Calculated properties

Mg6Sb2Te3 (Imm2)
functional: HSE06
calculated smallest direct gap: 1.61 eV
calculated E_g (with SOC): 1.60 eV

hexagonal AuInO2 (P63/mmc)
functional: HSE06
calculated smallest direct gap: 2.47 eV
calculated E_g (with SOC): 0.96 eV

tetragonal Ti3IrO8 (P-421m)
functional: r²SCAN+U
calculated smallest direct gap: 0.29 eV

monoclinic Ba2ThZrO6 (P21/c)
functional: HSE06
calculated smallest direct gap: 5.45 eV
calculated E_g (with SOC): 5.20 eV

rhombohedral gallium(III) molybdate (Ga2Mo3O12) (R-3)
functional: HSE06
calculated smallest direct gap: 5.21 eV

tetragonal La2YO3TeI (P4/nmm)
functional: HSE06
calculated smallest direct gap: 2.97 eV

monoclinic HfTa2O3(PO4)2F2 (P21)
functional: HSE06
calculated smallest direct gap: 4.43 eV
calculated E_g (with SOC): 4.36 eV

rhombohedral TaReO6 (R3)
functional: HSE06
calculated smallest direct gap: 2.73 eV